First-principles data

Crystal; Space group; Case; Method; Remark; net magnetization [μB/atom]
tetragonal Cu4Ni3Co; P4mm; -; revTPSS; -; 0.41
trigonal Zn8NbTi3; P3m1; -; r2SCAN meta-GGA; -; 0.37
monoclinic NbMn2S4; C2/m; -; PBEsol+SOC; -; 0.63
rhombohedral Co5Ru2; R-3m; -; DFT (PBEsol); -; 1.09
MnFe15; Pm-3m; -; DFT (PBEsol); -; 2.03
orthorhombic Al7Co5; Amm2; strained +4.5% in shear between [100] and [010]; HSE06 hybrid DFT; doubtful: the cells may be in different spin or electronic states, so their differences needn't come from the stated change; 0.47
cubic Ti2V; Fd-3m; -; PBEsol+SOC; -; 0.62
rhombohedral FeCl2F6; R-3; using the OsCl2F6 cell parameters; r2SCAN+D3(BJ); -; 0.22